BaMnSO (space group P21/m) by PBEsol+SOC => net magnetization 0.00 Bohr magnetons per atom
SnPb3C2Ge2 (space group Pmm2) by r2SCAN => V/N 24.2 A^3/atom
Mg2CdZnTe2Se2 (space group Pmm2) by PBEsol+U => V/N 28.6 A^3/atom
IrO2 (space group P42/mnm), +2% uniaxial strain along [110], other dimensions held by r2SCAN => electronic density of states near the Fermi level (within about 0.2 eV) 0.495 states/eV per atom, intraband plasma frequency ω_p (isotropic average) 3.774 eV, ⟨ρλ⟩ (orientational average) 12.42 10⁻¹⁶ Ω m², strain energy E_s 6.746 meV atom⁻¹, uniaxial stress (+ tensile, − compressive) 9.859 GPa
LaHf2Cu3In6 (space group C2/m) by r2SCAN => D_calc 9.164 g/cm³, average nearest-neighbor distance 2.933 Å, lattice constant a 10.72 Å, b 6.177 Å, lattice constant c 7.526 Å, angle between the a and c axes of the conventional cell 90.16 degrees
AlAsO4 (space group F-43m) by LDA+U (remark: doubtful) => harmonic mean of the directional hole effective masses 1.728 m0
Zr4ZnSn (space group I422) by PET-OMat-S (machine-learned potential) => V/N 21.7 A^3/atom
Mg3Zn2O5 (space group R-3m), (0001) plane strained biaxially by +1.6%, remaining dimensions unchanged by PBEsol => strain energy E_s 5.736 meV atom⁻¹, mean in-plane stress σ_∥ (positive = tensile) 6.240 GPa